Simulation summary

Task: estimate the r²SCAN+rVV10 result for a freestanding GeO$_2$ thin film with (110) surfaces and 8 cation layers derived from the orthorhombic α-PbO$_2$-type structure (Pbcn) (Miller indices referred to a 4.3 × 5.3 × 4.8 Å cell, clean surface) (remark: not checked against measurements).
Answer: cation layer 1–2 spacing (surface layer = 1, avg. of both sides) 3.324 Å, cation layer 2–3 spacing (surface layer = 1, avg. of both sides) 3.338 Å, cation layer 3–4 spacing (surface layer = 1, avg. of both sides) 3.346 Å and cation layer 4–5 spacing (surface layer = 1, avg. of both sides) 3.347 Å

Task: estimate the r²SCAN+rVV10 result for an m-Hf$_{0.5}$Zr$_{0.5}$O$_2$ (101) slab in vacuum (P21/c, 8 cation layers) (alternating Hf/Zr layers, coverage of 2 H$_2$O per 41 Å² surface cell on each side) (remark: not checked against measurements).
Answer: cation layer 1–2 spacing (surface layer = 1, avg. of both sides) 1.585 Å, cation layer 2–3 spacing (surface layer = 1, avg. of both sides) 1.745 Å, cation layer 3–4 spacing (surface layer = 1, avg. of both sides) 1.666 Å and cation layer 4–5 spacing (surface layer = 1, avg. of both sides) 1.722 Å

Task: estimate the r²SCAN+rVV10 result for a free-standing SnO$_2$(110) thin film (rutile, P42/mnm, 4 cation layers) ((2×1) surface cell of 43 Å², 2 HF adsorbed per side) (remark: not checked against measurements).
Answer: cation layer 1–2 spacing (surface layer = 1, avg. of both sides) 3.349 Å and cation layer 2–3 spacing (surface layer = 1, avg. of both sides) 3.357 Å